Within DFT-HSE06, La<sub>2</sub>CrAlO<sub>6</sub> (P4/mmm) (remark: not the ground state) is found to have a G<sub>Hill</sub> of 134.3 GPa, an E<sub>VRH</sub> of 331.8 GPa, a single-crystal elastic constant C11 of 390.0 GPa, a single-crystal elastic constant C12 of 124.1 GPa, a single-crystal elastic constant C13 of 114.1 GPa and a single-crystal elastic constant C33 of 399.1 GPa.
C<sub>9</sub>H<sub>4</sub>BrN<sub>3</sub>S<sub>2</sub> (P2<sub>1</sub>/c) was studied in DFT (LDA), where its reciprocal of the direction-averaged inverse hole effective mass equals 4.553 m0.